Simulation summary

Task: estimate the LAK on r²SCAN geometries result for an O atom (bonded to 1 In, 1 Ga and 1 Zn; 3.13 Å from the defect) at an O vacancy (charge +2; the missing O was bonded to 2 In and 2 Zn; nearest metals Zn at 1.6 Å, Zn at 1.9 Å, In at 2.5 Å, In at 2.6 Å and Ga at 3.0 Å) in amorphous InGaZnO4 (cooled at 270 K/ps) (remark: such values missed their lab check; a learned potential made the glass; includes a lasting rearrangement of the glass).
Answer: ¹⁷O quadrupolar coupling constant C_Q 5.29 MHz